Calculated properties

crystal & space group & case & theory & remark & result \\
\hline
delafossite CuO2Rh & R-3m & - & r²SCAN & - & one-dimensional rms displacement of Cu atoms at 0 K 0.049 angstrom; one-dimensional rms displacement of Rh atoms at 0 K 0.029 angstrom; one-dimensional rms displacement of O atoms at 0 K 0.049 angstrom \\
BaP2 & P21/c & at 300 K & r²SCAN+rVV10 & - & ω at 50% κph accumulation 35 cm-1; ω at 90% κph accumulation 91 cm-1 \\
FeTi2O5 & Cmcm & at 300 K & r²SCAN+U & - & lattice thermal conductivity along the a axis 8.3 W/m-K; b-axis lattice thermal conductivity 7.5 W/m-K; κL,c 7.4 W/m-K \\
BaCa3N12O6Si10 & P1 & - & HSE06 & - & ε∞ 3.56; optical index n 1.89; optical birefringence 0.047; reflectance R (hν < Eg) 0.094; αe 42.4 Å³ per formula unit \\
KLiSi2O5 & P21 & - & r²SCAN & - & ΔE_hull 0.0 meV per atom; cohesive energy (E_coh) 5.69 eV atom⁻¹; ρ_calc 2.57 g/cc \\
orthorhombic perovskite NaO3Ta & Pnma & at 600 K & r²SCAN & - & frequency ω at which the normalized cumulative κL of 100 nm grains reaches 50% 95 cm-1; frequency ω at which the normalized cumulative κL of 100 nm grains reaches 90% 379 cm-1 \\
B-O5V2 & C2/c & at 600 K & r²SCAN & - & lattice thermal conductivity along the a axis 5.2 W/m-K; b-axis lattice thermal conductivity 3.5 W/m-K; κL,c 3.4 W/m-K \\
O9V2Zn4 & P-3c1 & - & r²SCAN & without LO-TO splitting & highest phonon wavenumber at q = 0 (without LO–TO splitting) 796 cm-1 \\
Ba2Ge2MgO7 & P-42_1m & - & r²SCAN & - & highest infrared-active longitudinal optical mode frequency 853 cm-1 \\
SnP3 & R-3m & - & r²SCAN+SOC & The undoped crystal's own electrons and holes change the coefficient by 10 μV/K or more up to 10²¹ per cm³ at 300 K, up to 10²¹ at 600 K and up to 10²¹ at 900 K, and the second set's often at heavier doping and lower temperature too. Those values hang on the overlap, and on giving electrons and holes the same relaxation time. r2SCAN can close a real gap. HSE06 gives these bands no gap & thermoelectric power of the undoped crystal parallel to the a axis at 300 K 5 μV/K; thermoelectric power of the undoped crystal parallel to the a axis at 600 K 9 μV/K; thermoelectric power of the undoped crystal parallel to the a axis at 900 K 12 μV/K; intrinsic Seebeck coefficient along the c axis at 300 K 1 μV/K; intrinsic Seebeck coefficient along the c axis at 600 K 3 μV/K; intrinsic Seebeck coefficient along the c axis at 900 K 5 μV/K \\
BaSnTeO6 & P-31c & - & r²SCAN & - & one-dimensional rms displacement of Ba atoms at 298 K 0.096 angstrom; one-dimensional rms displacement of Sn atoms at 298 K 0.075 angstrom; one-dimensional rms displacement of Te atoms at 298 K 0.070 angstrom; one-dimensional rms displacement of O atoms at 298 K 0.096 angstrom \\
Mg2STe & I-42d & - & r²SCAN+rVV10 & - & ΔE_hull 55 meV per atom; cohesive energy (E_coh) 3.61 eV atom⁻¹; ρ_calc 3.16 g/cc; heat of formation with spin-orbit effects included -1.304 eV atom⁻¹ \\